DFT results

Formula	Space group	Case	Method	Theoretical smallest direct gap [eV]	experiment
cubic cobaltosic oxide	-	pressure: 1.5 GPa	DFT (PBE)	0.336	-
NaIO2F2	Cmcm	-1.2% biaxial strain in the (010) plane	HSE06@PBE	5.841	-
Ge$_{3}$SiO$_{8}$	C2, #5	(001)-plane biaxial strain: +1%	HSE06@PBE	5.754	-
zinc blende gallium mononitride	F-43m, #216	pressure: 4 GPa	HSE06@PBE	2.921	GaN (cubic, F-43m) at ambient pressure: band gap 3.3 eV